Computed values

## amorphous gallium-zinc oxide (5:1 Ga:Zn), Ga atom (bonded to 4 O; 2.33 Å from the defect) at an O vacancy holding one H (charge +1; as H on metal; the missing O was bonded to 2 Ga and 1 Zn; nearest metals Ga at 1.7 Å, Zn at 2.0 Å, Ga at 2.5 Å, Ga at 2.8 Å and Ga at 3.2 Å)
r2SCAN results
remark: such values missed their lab check; a learned potential made the glass
⁷¹Ga quadrupole coupling C_Q (eQV_zz/h): 26.1 MHz
asymmetry parameter of the nuclear quadrupole interaction: 0.76

## SiO₂(101) (α-cristobalite, 4.9 single silanols/nm²), band of the antisymmetric C-H stretch of CH3 bonded to N (the lower in wavenumber of 2 such; 7 modes per cell) at the reacting site after the step O-H* + Mo(NMe2)4 → O-Mo(NMe2)3* + HNMe2, slab model with a cell area of 1.6 nm²
PBEsol results
remark: not checked against measurements; the product may have lower forms
per-cell infrared absorption intensity for light polarized normal to the surface: 49 km/mol